Calculated properties

Q: What does r²SCAN molecular dynamics give for the recoil ejection of F from the surface of Si(100)-(2×1), with one H on each dimer atom, then modified (H replaced by F: 5.1 per nm²) (kick along the outward normal to the F atom, which has 1 F-Si bond to the surface and is outermost, 1.18 nm² cell at 0 K, one trajectory after a recoil of 6.846 eV)?
A: The largest force drawing F back toward the surface is 4.07 eV/Å, the fluorine height increase Δh at peak force is 0.45 Å, the off-normal flight angle at the point of F escape is 18 degrees, the parallel kinetic energy E∥ of F on clearing the surface is 0.07 eV, the slab KE as F clears the surface is 0.33 eV and the max. displacement in the slab as the F gets clear is 0.47 Å.